First-principles data

## TS of the ligand exchange RhF6(g) + SiH2I2(g) → RhF5I(g) + SiH2FI(g), quartet path, step 2 of 2
ωB97X-D3(BJ) results
Si-F internuclear distance for the bond formed in going from reactants to products: 1.63 Å
MBO(Si–F) for the bond formed during the reaction: 0.91

## AlH3···SiH3F product complex formed by gas-phase ligand exchange between AlH2F and SiH4, total electron spin 0
ωB97X-D3(BJ) results
Si-F internuclear distance for the bond formed in going from reactants to products: 1.66 Å
MBO(Si–F) for the bond formed during the reaction: 0.83